{"formula": "VSSe", "case": "sheet", "xc": "rSCAN", "remark": "doubtful", "work function [eV]": 5.37}
{"formula": "ZrSnSe3Te", "case": "sheet, -1.5% biaxial strain in its plane", "xc": "r2SCAN+rVV10+SOC", "remark": "doubtful", "work function [eV]": 5.39}
{"formula": "SnTiSe4", "case": "2D sheet", "xc": "rSCAN", "work function [eV]": 5.92}
{"formula": "MoTiPdSe6", "case": "2D sheet", "xc": "vdW-DF-cx", "remark": "doubtful", "work function [eV]": 5.38}
{"formula": "Al2TeI2", "case": "2D sheet", "xc": "PW91", "work function [eV]": 3.87}
{"formula": "ZnSiS3", "case": "2D sheet", "xc": "DFT-LDA", "remark": "doubtful", "work function [eV]": 5.27}
{"formula": "Ti2S3Se", "case": "sheet, on the lattice of Mo2S3Se", "xc": "GGA-PBEsol", "remark": "doubtful", "work function [eV]": 5.74}
{"formula": "FeSe (iron monoselenide)", "case": "2D sheet, -1.6% biaxial strain in its plane", "xc": "GGA-PBE", "remark": "doubtful", "work function [eV]": 4.29}
{"formula": "NbS2", "case": "sheet", "xc": "GGA-PBEsol", "work function [eV]": 6.10}
{"formula": "Sc3InSeTe5", "case": "2D sheet, on the lattice of BiSc3SeTe5", "xc": "GGA-PBEsol", "remark": "doubtful", "work function [eV]": 5.10}
{"formula": "TiHfS2Se2", "case": "2D sheet, +1.6% uniaxial strain along a shortest lattice vector", "xc": "PBEsol+SOC", "remark": "doubtful", "work function [eV]": 5.45}
{"formula": "WS2 (tungsten(IV) sulfide)", "case": "2D sheet", "xc": "vdW-DF-C09", "remark": "doubtful", "work function [eV]": 5.65}
{"formula": "VHfS4", "case": "2D sheet", "xc": "r2SCAN+rVV10", "work function [eV]": 6.23}
{"formula": "Hf3ZrSe7Te", "case": "sheet", "xc": "GGA-PBE", "remark": "doubtful", "work function [eV]": 4.98}
{"formula": "MgCuAsBr", "case": "2D sheet", "xc": "GGA-PBE", "remark": "doubtful", "work function [eV]": 5.23}
{"formula": "Ce2TeI2", "case": "sheet", "xc": "DFT-LDA", "work function [eV]": 3.97}
{"formula": "Ga3Au3Se4Te2", "case": "2D sheet, on the lattice of In3Ga3Se4Te2", "xc": "GGA-PBE", "remark": "doubtful", "work function [eV]": 5.41}
{"formula": "HfSnSe4", "case": "sheet, on the lattice of HfSnS4", "xc": "DFT-LDA", "remark": "doubtful", "work function [eV]": 5.81}
{"formula": "NbTaPdSe6", "case": "2D sheet, on the lattice of PdTaNbS6", "xc": "GGA-PBE", "work function [eV]": 5.01}
{"formula": "VZrSe4", "case": "sheet, +2.4% biaxial strain in its plane", "xc": "GGA-PBEsol", "work function [eV]": 5.60}
{"formula": "VZr3S8", "case": "2D sheet", "xc": "GGA-PBE", "work function [eV]": 5.86}
{"formula": "ordered W0.5Mo0.5Te2", "case": "2D sheet", "xc": "GGA-PBE", "work function [eV]": 4.41}
{"formula": "MgP2ZrS6", "case": "2D sheet", "xc": "GGA-PBEsol", "remark": "doubtful: the cells may be in different spin or electronic states, so their differences needn't come from the stated change", "work function [eV]": 4.35}
{"formula": "TiZrSe2Te2", "case": "2D sheet, +1.5% biaxial strain in its plane", "xc": "HSE", "remark": "doubtful", "work function [eV]": 4.96}
{"formula": "VSTe", "case": "2D sheet", "xc": "GGA-PBE", "remark": "doubtful", "work function [eV]": 4.46}
{"formula": "WTaSe4", "case": "2D sheet", "xc": "DFT-LDA", "work function [eV]": 5.66}
{"formula": "VGe2As", "case": "2D sheet, +0.5% biaxial strain in its plane", "xc": "r2SCAN+rVV10", "remark": "doubtful", "work function [eV]": 4.60}
{"formula": "VSe2 (vanadium(IV) selenide)", "case": "2D sheet", "xc": "DFT-LDA", "remark": "doubtful", "work function [eV]": 5.24}
{"formula": "TiCoO2Br2", "case": "2D sheet", "xc": "DFT-LDA", "remark": "doubtful", "work function [eV]": 5.48}
{"formula": "ordered W0.5Mo0.5O3", "case": "2D sheet, +2% biaxial strain in its plane", "xc": "GGA-PBEsol", "remark": "doubtful", "work function [eV]": 8.43}
{"formula": "Sc4COCl4", "case": "2D sheet", "xc": "r²SCAN", "work function [eV]": 4.32}
{"formula": "CuCdBr4", "case": "2D sheet", "xc": "GGA-PBE", "work function [eV]": 6.43}